Crystal	Symmetry	System	Functional	Remark	Result
nickel zinc carbide (Ni$_6$Zn$_2$C)	Fm$\bar{3}$m	neutral Ni$_{\mathrm{Zn}}$, 36-atom simulation cell	PBEsol	-	density of states N(E) averaged over approximately E$_F$ ± 0.4 eV 0.691 states/eV per atom; spin polarisation in the vicinity of the Fermi level -11.21 %; cell spin magnetic moment 1.207 μ_B; maximum local spin moment 0.613 μ_B
barium lead scandium oxide (Ba$_2$PbSc$_4$O$_9$)	R$\bar{3}$m	-	r²SCAN	-	m$_e$* 0.57 m_e
potassium silver zirconium fluoride (KAgZrF$_6$)	P312	Br$_{\mathrm{F}}$, 5.56% Br doping	HSE06	-	calculated largest spacing between adjacent energy levels near the Fermi level 4.897 eV; calculated ε(lowest unoccupied) − ε(highest occupied) 4.897 eV
CdZn2STe2	I-4m2	(100) surface, 8.4 Å film	r²SCAN	-	VBM depth below vacuum 5.4 eV
scandium silicide (Sc$_3$Si$_5$)	P31m	neutral Si$_{\mathrm{Sc}}$, supercell of 24 atoms, under scandium-rich conditions	r²SCAN	-	defect formation enthalpy ΔH$_f$ 4.7 eV
intermetallic SrMg$_3$Cu	P2$_1$/m	(001) slab, 13.7 Å thick film	r²SCAN+rVV10	-	surface energy σ 0.8 J/m2
nickel orthovanadate (Ni$_3$V$_2$O$_8$)	Cmce	-	BLYP	doubtful: it includes the strain energy of another functional's geometry	E$_f$ -1.8 eV per atom
intermetallic Ti$_5$Mo	P$\bar{1}$	(001) slab, 6.6 Å thick film	r²SCAN	-	WF 4.3 eV
cesium octahydridotriborate (CsB$_3$H$_8$)	Cmcm	-	r²SCAN	-	calculated largest spacing between adjacent energy levels near the Fermi level 6.391 eV; calculated ε(lowest unoccupied) − ε(highest occupied) 6.391 eV
Nb$_3$TeCl$_7$	P$\bar{3}$m1	2D sheet, number of layers: 2	r²SCAN+D3(BJ)	-	energy of cleavage 0.3 J/m2
barium strontium tin oxide (BaSrSn$_3$O$_8$)	Cm	-	HSE06	-	median of the energy distribution of optical transitions 10.80 eV
intermetallic CoPt$_3$Ni$_4$	P4/mmm	Mn$_{\mathrm{Pt}}$ (site 2 of 2), 16.7% Mn doping	v2-sregTM	-	density of states N(E) averaged over approximately E$_F$ ± 0.4 eV 1.091 states/eV per atom; spin polarisation in the vicinity of the Fermi level -50.32 %; cell spin magnetic moment 14.56 μ_B; maximum local spin moment 3.623 μ_B